DFT results

Ca3LaFe8As8 (space group C2/m) by r2SCAN meta-GGA => atomic volume 18.6 Å³ per atom
rhombohedral CaGeF6 (space group R-3, rhombohedral) by HSE06 hybrid DFT => theoretical minimum direct band gap 9.03 eV, theoretical band gap with SOC 8.98 eV